Simulation summary

Hf2ZrPd4Sb4 (space group I-42m) by DFT (r2SCAN) => calculated E_gap 0.82 eV